Calculated properties

O interstitial near the interface of SiO2 and Si0.75Ge0.25(001) strained to Si, 0.1 Å into the Si0.75Ge0.25 from interface 1, 2 Si neighbours at charge 0, 2 Si at charge -2 by hybrid DFT (HSE06) (remark: one site in one model; a metastable level; its rebonding leaves an atom further out short of a bond; this method missed its lab check) -> -1/-2 trap level above the Si0.75Ge0.25 valence band edge 0.78 eV, depth of the (-1/-2) level below the Si0.75Ge0.25 conduction band minimum 0.14 eV, thermodynamic transition level ε(-1/-2) relative to the valence band maximum of amorphous SiO2 4.52 eV, CTL (-1/-2) depth below the a-SiO2 CBM 2.95 eV